First-principles data

Crystal	Symmetry	Case	Theory	Remark	Highest phonon wavenumber at q = 0 (without LO–TO splitting) [cm-1]
Rb3YCl6	#148	in the Rb3LaCl6 lattice	SevenNet-0 (machine-learned potential)	without LO-TO splitting	239
AuCu4Ag	F-43m	on the lattice of AuCu4In	r²SCAN	without LO-TO splitting	304
Y4Sc2C3	C2/m	-	r²SCAN	without LO-TO splitting	490
Ba3ZnN2O	#123	-	SevenNet-0 (machine-learned potential)	without LO-TO splitting	589
Sc2GaAl2N5	I-4m2	on the lattice of In2GaAl2N5	r²SCAN	without LO-TO splitting	748
WO3 (tungsten trioxide)	#113	-1.5% biaxial strain parallel to (100)	r²SCAN	without LO-TO splitting	1048
NaLi2Zr3Rh3Sn3	#44	under an applied pressure of 9 GPa	PET-MAD-S 1.6+D3(BJ) (machine-learned potential)	without LO-TO splitting	404
In3BAs4	#25	-	GFN1-xTB (tight binding)	without LO-TO splitting	630
Sn2TeSe4S2	#5	-	LDA	without LO-TO splitting	285
BaPbHf2O6	#44	-	SevenNet-0+D3(BJ) (machine-learned potential)	without LO-TO splitting	800
BaPbNb2O6	#225	under an applied pressure of 7.5 GPa	PET-OMat-S (machine-learned potential)	without LO-TO splitting	792
L12 NbIr3	-	-	r²SCAN	without LO-TO splitting	169